First-principles data

r²SCAN predicts that Ta2ZnC (P6_3/mmc) has a states at the Fermi level per eV per atom of its element (Ta 5d) of 0.39, a states at the Fermi level per eV per atom of its element (Zn 3d) of 0.010 and a states at the Fermi level per eV per atom of its element (C 2p) of 0.027.

r²SCAN gives NbCoIrZn (F-43m) a states at the Fermi level per eV per atom of its element (Nb 4d) of 0.49, a states at the Fermi level per eV per atom of its element (Co 3d) of 0.31, a states at the Fermi level per eV per atom of its element (Ir 5d) of 0.24 and a states at the Fermi level per eV per atom of its element (Zn 3d) of 0.009.

r²SCAN gives Pt3Bi2Sb (Cmcm) a states at the Fermi level per eV per atom of its element (Pt 5d) of 0.31, a states at the Fermi level per eV per atom of its element (Bi 6s) of 0.057, a states at the Fermi level per eV per atom of its element (Bi 6p) of 0.47, a states at the Fermi level per eV per atom of its element (Sb 5s) of 0.059 and a states at the Fermi level per eV per atom of its element (Sb 5p) of 0.43.

r²SCAN gives TaWMoMn (F-43m) a states at the Fermi level per eV per atom of its element (Ta 5d) of 0.20, a states at the Fermi level per eV per atom of its element (W 5d) of 0.19, a states at the Fermi level per eV per atom of its element (Mo 4d) of 0.27 and a states at the Fermi level per eV per atom of its element (Mn 3d) of 0.30.

r²SCAN predicts that MgCoIn2 (Imm2) has a states at the Fermi level per eV per atom of its element (Co 3d) of 0.85, a states at the Fermi level per eV per atom of its element (In 5s) of 0.047 and a states at the Fermi level per eV per atom of its element (In 5p) of 0.35.

r²SCAN gives Ti5Sn (Cmmm) a states at the Fermi level per eV per atom of its element (Ti 3d) of 0.64, a states at the Fermi level per eV per atom of its element (Sn 5s) of 0.006 and a states at the Fermi level per eV per atom of its element (Sn 5p) of 0.099.

r²SCAN gives Y8CoZn2 (C2/m) a states at the Fermi level per eV per atom of its element (Y 4d) of 0.55, a states at the Fermi level per eV per atom of its element (Co 3d) of 0.25 and a states at the Fermi level per eV per atom of its element (Zn 3d) of 0.008.

r²SCAN gives Sc3AsTe (P21/m) a states at the Fermi level per eV per atom of its element (Sc 3d) of 0.79, a states at the Fermi level per eV per atom of its element (As 4s) of 0.003, a states at the Fermi level per eV per atom of its element (As 4p) of 0.043, a states at the Fermi level per eV per atom of its element (Te 5s) of 0.004 and a states at the Fermi level per eV per atom of its element (Te 5p) of 0.039.

r²SCAN predicts that Ti2Ge3 (Cmce) has a states at the Fermi level per eV per atom of its element (Ti 3d) of 0.74, a states at the Fermi level per eV per atom of its element (Ge 4s) of 0.020 and a states at the Fermi level per eV per atom of its element (Ge 4p) of 0.18.

r²SCAN gives VCr4Ir5 (P4/mmm) a states at the Fermi level per eV per atom of its element (V 3d) of 1.44, a states at the Fermi level per eV per atom of its element (Cr 3d) of 1.05 and a states at the Fermi level per eV per atom of its element (Ir 5d) of 0.75.

r²SCAN gives PdPt6Sb2 (Immm) a states at the Fermi level per eV per atom of its element (Pd 4d) of 0.53, a states at the Fermi level per eV per atom of its element (Pt 5d) of 0.50, a states at the Fermi level per eV per atom of its element (Sb 5s) of 0.11 and a states at the Fermi level per eV per atom of its element (Sb 5p) of 0.30.

r²SCAN predicts that Ca2PtP (Amm2) has a states at the Fermi level per eV per atom of its element (Ca 3d) of 0.51, a states at the Fermi level per eV per atom of its element (Pt 5d) of 0.21 and a states at the Fermi level per eV per atom of its element (P 3p) of 0.36.

r²SCAN gives CsCl-type NdZn a states at the Fermi level per eV per atom of its element (Nd 5d) of 1.70 and a states at the Fermi level per eV per atom of its element (Zn 3d) of 0.021.

r²SCAN predicts that Mg2HfZr3N6 (C2/m) has a states at the Fermi level per eV per atom of its element (Hf 5d) of 0.39, a states at the Fermi level per eV per atom of its element (Zr 4d) of 0.54 and a states at the Fermi level per eV per atom of its element (N 2p) of 0.096.

r²SCAN predicts that Sr2Ir4Ge3As (P-4m2) has a states at the Fermi level per eV per atom of its element (Sr 4d) of 0.38, a states at the Fermi level per eV per atom of its element (Ir 5d) of 0.44, a states at the Fermi level per eV per atom of its element (Ge 4s) of 0.042, a states at the Fermi level per eV per atom of its element (Ge 4p) of 0.28, a states at the Fermi level per eV per atom of its element (As 4s) of 0.024 and a states at the Fermi level per eV per atom of its element (As 4p) of 0.51.

r²SCAN predicts that CaMg5Ag6 (Immm) has a states at the Fermi level per eV per atom of its element (Ca 3d) of 0.47 and a states at the Fermi level per eV per atom of its element (Ag 4d) of 0.025.

r²SCAN gives La2PdCuAs2O2 (P-4m2) a states at the Fermi level per eV per atom of its element (O 2p) of 0.046.

r²SCAN gives Ca3Pd5Ga2 (P4/mbm) a states at the Fermi level per eV per atom of its element (Ca 3d) of 0.24, a states at the Fermi level per eV per atom of its element (Pd 4d) of 0.14, a states at the Fermi level per eV per atom of its element (Ga 4s) of 0.061 and a states at the Fermi level per eV per atom of its element (Ga 4p) of 0.35.

r²SCAN predicts that Ba4LaSn3O12 (Im-3m) has a states at the Fermi level per eV per atom of its element (Ba 5d) of 0.043, a states at the Fermi level per eV per atom of its element (La 5d) of 0.003, a states at the Fermi level per eV per atom of its element (La 4f) of 0.014, a states at the Fermi level per eV per atom of its element (Sn 5s) of 0.001, a states at the Fermi level per eV per atom of its element (Sn 5p) of 0.005 and a states at the Fermi level per eV per atom of its element (O 2p) of 0.74.

r²SCAN predicts that Fe3Ni4Pt (Pmma) has a states at the Fermi level per eV per atom of its element (Fe 3d) of 0.41, a states at the Fermi level per eV per atom of its element (Ni 3d) of 0.44 and a states at the Fermi level per eV per atom of its element (Pt 5d) of 0.36.

r²SCAN gives La2Ni3RhAs4 (P-4m2) a states at the Fermi level per eV per atom of its element (La 5d) of 0.26, a states at the Fermi level per eV per atom of its element (La 4f) of 0.063, a states at the Fermi level per eV per atom of its element (Ni 3d) of 0.52, a states at the Fermi level per eV per atom of its element (Rh 4d) of 0.73, a states at the Fermi level per eV per atom of its element (As 4s) of 0.017 and a states at the Fermi level per eV per atom of its element (As 4p) of 0.20.

r²SCAN predicts that MgFe3Rh4 (Pmmm) has a states at the Fermi level per eV per atom of its element (Fe 3d) of 0.46 and a states at the Fermi level per eV per atom of its element (Rh 4d) of 0.11.

r²SCAN predicts that YbGa2 (P6/mmm) has a states at the Fermi level per eV per atom of its element (Yb 5d) of 0.52, a states at the Fermi level per eV per atom of its element (Yb 4f) of 0.90, a states at the Fermi level per eV per atom of its element (Ga 4s) of 0.013 and a states at the Fermi level per eV per atom of its element (Ga 4p) of 0.27.

r²SCAN gives Ti3Ga2O (P4_132) a states at the Fermi level per eV per atom of its element (Ti 3d) of 0.38, a states at the Fermi level per eV per atom of its element (Ga 4s) of 0.012, a states at the Fermi level per eV per atom of its element (Ga 4p) of 0.059 and a states at the Fermi level per eV per atom of its element (O 2p) of 0.023.